ordered Mg<sub>0.2</sub>Cd<sub>0.8</sub>O (I4/m) (ε<sub>biax</sub> = +2% in the (100) plane, all other strains zero) was studied in HSE06, where its mean distance to the nearest neighbour equals 2.242 Å, its shortest distance from O to its first shell of neighbours equals 2.168 Å and its longest distance from O to its first shell of neighbours equals 2.524 Å.

MoHfSi (P-62m) (in the unit cell of TaMoSi) was studied in r2SCAN, where its mean distance to the nearest neighbour equals 2.561 Å and its mean distance from the Hf site to its 11 nearest neighbours equals 2.817 Å.

Within r2SCAN, NiNb (P4/mmm) (in the unit cell of NbPt) is found to have a mean distance to the nearest neighbour of 2.804 Å and a mean distance from the Ni site to its 12 nearest neighbours of 2.838 Å.

hexagonal ZnTe (P6<sub>3</sub>mc) (+1.2% [11-20]/[0001] shear strain) was studied in r2SCAN, where its mean distance to the nearest neighbour equals 2.644 Å, its shortest distance from Zn to its first shell of neighbours equals 2.644 Å and its longest distance from Zn to its first shell of neighbours equals 2.651 Å.

Within r2SCAN, kesterite-type SnCu<sub>2</sub>MgSe<sub>4</sub> (+1.5% [110]/[001] shear strain) is found to have a mean distance to the nearest neighbour of 2.457 Å, a shortest distance from Cu to its first shell of neighbours of 2.413 Å and a longest distance from Cu to its first shell of neighbours of 2.434 Å.

Within r2SCAN, AlCuMg (I4mm) (in the unit cell of MgZnAl) is found to have a mean distance to the nearest neighbour of 2.681 Å and a mean distance from the Cu site to its 12 nearest neighbours of 2.785 Å.

Within r2SCAN+rVV10, In<sub>2</sub>SrI<sub>4</sub> (C2/m) (ε<sub>biax</sub> = -2.4% in the (010) plane, all other strains zero) is found to have a mean distance to the nearest neighbour of 3.195 Å, a shortest distance from I to its first shell of neighbours of 3.199 Å and a longest distance from I to its first shell of neighbours of 3.572 Å.

Hf2Ag (I4/mmm) (on the lattice of Ti2Ag) was studied in r2SCAN, where its mean distance to the nearest neighbour equals 2.852 Å and its mean distance from the Hf site to its 12 nearest neighbours equals 2.899 Å.

Within r2SCAN, Ga<sub>2</sub>O<sub>3</sub> (R3m) (ε<sub>biax</sub> = -1.5% in the (0001) plane, all other strains zero) is found to have a mean distance to the nearest neighbour of 1.927 Å, a shortest distance from O to its first shell of neighbours of 1.792 Å and a longest distance from O to its first shell of neighbours of 2.049 Å.

ordered Ga<sub>0.2</sub>In<sub>0.8</sub>N (I-4m2) (in the unit cell of ScIn<sub>4</sub>N<sub>5</sub>) was studied in r2SCAN, where its mean distance to the nearest neighbour equals 2.139 Å and its mean distance from the Ga site to its 4 nearest neighbours equals 2.033 Å.

BiScLi<sub>2</sub>Te<sub>4</sub> (P2/m) (in the unit cell of Li<sub>2</sub>YBiTe<sub>4</sub>) was studied in HSE06, where its mean distance to the nearest neighbour equals 3.026 Å and its mean distance from the Sc site to its 6 nearest neighbours equals 2.988 Å.

rock-salt ScN (ε = +4.5% along [111], all other strain components zero) was studied in HSE06, where its mean distance to the nearest neighbour equals 2.279 Å, its shortest distance from N to its first shell of neighbours equals 2.279 Å and its longest distance from N to its first shell of neighbours equals 2.279 Å.

HgCdC4N4S4 (I-4) (+3% uniaxial strain along [100], other dimensions held) was studied in r2SCAN, where its mean distance to the nearest neighbour equals 1.476 Å, its shortest distance from N to its first shell of neighbours equals 1.167 Å and its longest distance from N to its first shell of neighbours equals 1.167 Å.

Co4Si (I4/m) (-1.5% uniaxial strain along [001], other dimensions held) was studied in r2SCAN, where its mean distance to the nearest neighbour equals 2.437 Å, its shortest distance from Co to its first shell of neighbours equals 2.437 Å and its longest distance from Co to its first shell of neighbours equals 2.491 Å.

Within r2SCAN, BaSeBr (Immm) (in the unit cell of BaSeI) is found to have a mean distance to the nearest neighbour of 2.994 Å and a mean distance from the Br site to its 4 nearest neighbours of 3.449 Å.

Sn5Se3Te2 (C2/m) (on the lattice of Pb5Se3Te2) was studied in r2SCAN, where its mean distance to the nearest neighbour equals 3.001 Å and its mean distance from the Sn site to its 6 nearest neighbours equals 3.163 Å.

Ga2Si2O7 (C2/m) (on the lattice of In2Si2O7) was studied in HSE06, where its mean distance to the nearest neighbour equals 1.735 Å and its mean distance from the Ga site to its 6 nearest neighbours equals 2.141 Å.

Within r2SCAN, W<sub>4</sub>NbSc (F-43m) (in the unit cell of ScZrW<sub>4</sub>) is found to have a mean distance to the nearest neighbour of 2.845 Å and a mean distance from the Nb site to its 16 nearest neighbours of 3.192 Å.

Within r2SCAN, Ta4CoSi (I422) (+1.6% uniaxial strain along [110], other dimensions held) is found to have a mean distance to the nearest neighbour of 2.590 Å, a shortest distance from Co to its first shell of neighbours of 2.487 Å and a longest distance from Co to its first shell of neighbours of 2.652 Å.

Within r2SCAN, Ga<sub>2</sub>InN<sub>3</sub> (P3m1) (ε<sub>biax</sub> = +2.4% in the (0001) plane, all other strains zero) is found to have a mean distance to the nearest neighbour of 1.994 Å, a shortest distance from Ga to its first shell of neighbours of 1.938 Å and a longest distance from Ga to its first shell of neighbours of 2.044 Å.

Within r2SCAN, ordered Ba<sub>0.5</sub>Sr<sub>0.5</sub>CuSi (P-3m1) (in the unit cell of BaCaCu<sub>2</sub>Si<sub>2</sub>) is found to have a mean distance to the nearest neighbour of 2.679 Å and a mean distance from the Sr site to its 12 nearest neighbours of 3.237 Å.

BaSnWO6 (P312) (on the lattice of BaPtWO6) was studied in r2SCAN, where its mean distance to the nearest neighbour equals 2.021 Å and its mean distance from the Sn site to its 6 nearest neighbours equals 2.044 Å.

Within r2SCAN, AgScSrS<sub>3</sub> (Cmcm) (in the unit cell of SrScAgSe<sub>3</sub>) is found to have a mean distance to the nearest neighbour of 2.624 Å and a mean distance from the S site to its first shell of neighbours of 2.722 Å.

Within r2SCAN, Al<sub>3</sub>NiCoRu (P4mm) (ε<sub>biax</sub> = +2% in the (001) plane, all other strains zero) is found to have a mean distance to the nearest neighbour of 2.529 Å, a shortest distance from Al to its first shell of neighbours of 2.498 Å and a longest distance from Al to its first shell of neighbours of 2.987 Å.